Computed values

Q: What does r2SCAN+U give for ilmenite-type sodium manganese trichloride (remark: the magnetic order is undecided)?
A: The maximum local moment m_max is 4.50 μB, the magnetization is 0.00 T and the energy change from FM to the most stable non-FM ordering is 0.0 meV per magnetic atom.

Q: What does r2SCAN+U give for Ti6O11 (C2/m) (remark: the magnetic order is undecided)?
A: The maximum local moment m_max is 0.36 μB, the magnetization is 0.11 T, the magnitude of the spin polarization at the Fermi level is 100 % and the energy change from FM to the most stable non-FM ordering is 0.4 meV per magnetic atom.